## Ca2LuNbO6 [P21/c]
DFT (r2SCAN) results
single-crystal elastic constant C46: 5.9 GPa

## ScMnGa [Imma]
DFT (r2SCAN) results
single-crystal elastic constant C44: 67.2 GPa
single-crystal elastic constant C55: 65.8 GPa
single-crystal elastic constant C66: 56.7 GPa

## HfTiCSe [P-6m2]
DFT (r2SCAN) results
single-crystal elastic constant C11: 308 GPa
single-crystal elastic constant C12: 89.0 GPa
single-crystal elastic constant C13: 94.3 GPa
single-crystal elastic constant C33: 330 GPa
single-crystal elastic constant C44: 135 GPa

## AsRhSe [Pca2_1]
DFT (r2SCAN) results
single-crystal elastic constant C44: 75.1 GPa
single-crystal elastic constant C55: 75.8 GPa
single-crystal elastic constant C66: 75.8 GPa

## MnV4Se8 [F-43m]
DFT (r2SCAN) results
single-crystal elastic constant C11: 93.9 GPa
single-crystal elastic constant C12: 45.0 GPa
single-crystal elastic constant C44: 36.9 GPa

## Al2BaGaZn [I4mm]
DFT (r2SCAN) results
single-crystal elastic constant C11: 104 GPa
single-crystal elastic constant C12: 20.4 GPa
single-crystal elastic constant C13: 43.8 GPa
single-crystal elastic constant C33: 85.3 GPa
single-crystal elastic constant C44: 56.5 GPa
single-crystal elastic constant C66: 40.7 GPa

## Ag3Mg4Pt2 [C2/m]
DFT (r2SCAN) results
single-crystal elastic constant C44: 26.4 GPa
single-crystal elastic constant C55: 24.6 GPa
single-crystal elastic constant C66: 46.2 GPa
single-crystal elastic constant C15: 31.6 GPa
single-crystal elastic constant C25: -28.6 GPa
single-crystal elastic constant C35: -2.3 GPa

## O10P2Ti2V [P2_1/c]
r2SCAN+U results
single-crystal elastic constant C11: 242 GPa
single-crystal elastic constant C12: 80.2 GPa
single-crystal elastic constant C13: 81.9 GPa
single-crystal elastic constant C22: 171 GPa
single-crystal elastic constant C23: 62.9 GPa
single-crystal elastic constant C33: 167 GPa

## AlSb2Se2Cl4 [P-1]
r2SCAN+rVV10 results
single-crystal elastic constant C24: 2.0 GPa
single-crystal elastic constant C25: -1.1 GPa
single-crystal elastic constant C26: -0.9 GPa
single-crystal elastic constant C34: -7.8 GPa
single-crystal elastic constant C35: 0.2 GPa
single-crystal elastic constant C36: 3.2 GPa

## MgS4Sb2 [C2/m]
r2SCAN+rVV10 results
single-crystal elastic constant C44: 7.0 GPa
single-crystal elastic constant C55: 7.1 GPa
single-crystal elastic constant C66: 30.3 GPa
single-crystal elastic constant C15: 0.2 GPa
single-crystal elastic constant C25: 0.3 GPa
single-crystal elastic constant C35: 3.1 GPa

## CaNbO3 [Imma]
DFT (r2SCAN) results
single-crystal elastic constant C44: 62.8 GPa
single-crystal elastic constant C55: 93.0 GPa
single-crystal elastic constant C66: 51.6 GPa

## AuKNa2O2 [Pnnm]
DFT (r2SCAN) results
single-crystal elastic constant C44: 25.1 GPa
single-crystal elastic constant C55: 25.4 GPa
single-crystal elastic constant C66: 39.9 GPa